Computed values

wurtzite MgO in P63mc (+3.6% shear strain between [1-100] and [0001]) was studied in r2SCAN+D4, where its hole mass (harmonic mean over directions) equals 1.093 m_e, its energy relative to the unstrained cell equals 3.115 meV/atom and its shear stress equals 2.373 GPa.

SnGe<sub>6</sub>SeTe<sub>6</sub> in Cm, #8 (+4.5% axial strain in the [100] direction) was studied in DFT (PBE), where its hole mass (harmonic mean over directions) equals 0.269 m_e.

AlNbO4 in P21 was studied in DFT (PBEsol) (remark: doubtful), where its hole mass (harmonic mean over directions) equals 2.448 m_e.

Within PBEsol+D3, Li<sub>6</sub>S<sub>2</sub>HI in C2, #5 (under biaxial strain of +3% in the (001) plane, other dimensions fixed) is found to have a hole mass (harmonic mean over directions) of 1.129 m_e, an energy relative to the unstrained cell of 7.005 meV/atom and a mean in-plane stress, positive in tension of 2.005 GPa.